FePt5 (P4/mmm) by r2SCAN meta-GGA (remark: doubtful) -> enthalpy of formation -0.15 eV/atom
Hf5Cd3 (P4/mmm) by DFT (PBEsol) -> enthalpy of formation -0.09 eV/atom
tetragonal Ru-Pt-Ni-Al compound Ru₃Pt₂NiAl₂ (P4/mmm) by vdW-DF2 (remark: doubtful: it includes the strain energy of another functional's geometry) -> enthalpy of formation -0.12 eV/atom
orthorhombic Sc-Ta-Fe compound Sc₂TaFe (Imm2) by DFT (PBEsol) -> enthalpy of formation -0.04 eV/atom